{"formula": "BiCuFe", "sg": "P4/nmm", "case": "+1.6% uniaxial strain along [001], other dimensions held", "xc": "DFT (PBEsol)", "remark": "doubtful", "magnetocrystalline anisotropy per atom (positive favours an easy axis over an easy plane) [meV per atom]": -0.164, "MAE per unit volume (positive for easy-axis anisotropy) [MJ/m³]": -1.539}
{"formula": "AgCo", "sg": "R-3m", "xc": "DFT (PBEsol)", "remark": "doubtful", "magnetocrystalline anisotropy per atom (positive favours an easy axis over an easy plane) [meV per atom]": -0.100, "MAE per unit volume (positive for easy-axis anisotropy) [MJ/m³]": -1.164}
{"formula": "Co2MoNi3", "sg": "P-6m2", "xc": "DFT (PBEsol)", "remark": "doubtful", "magnetocrystalline anisotropy per atom (positive favours an easy axis over an easy plane) [meV per atom]": 0.078, "MAE per unit volume (positive for easy-axis anisotropy) [MJ/m³]": 1.097}
{"formula": "CoNi3Se4", "sg": "P-43m", "case": "-1.5% biaxial strain in the (110) plane, other dimensions held", "xc": "DFT (PBEsol)", "remark": "doubtful: differences from other cells or methods may come from unequal k-meshes, smearings or other settings", "magnetocrystalline anisotropy per atom (positive favours an easy axis over an easy plane) [meV per atom]": 0.001, "MAE per unit volume (positive for easy-axis anisotropy) [MJ/m³]": 0.005}